At the LDA level, a sheet of WMoO4 [Cm] (1 layer) (remark: doubtful: it includes the strain energy of another functional's geometry) shows a formation enthalpy of -2.32 eV/atom.
At the WC level, a 2D sheet of PbS shows an electron effective mass of 0.16 m₀.
At the GGA-PBE level, a (100) slab of CoPt2Ni3 (about 13 Å thick (on the ordered crystal's own axes), with Al for the outermost Pt) shows a work function Φ of 4.73 eV.
At the r²SCAN level, InAlO3 [#155] shows a calculated largest gap near EF of 3.220 eV and a calculated HOMO-LUMO energy gap ΔEHL of 3.220 eV.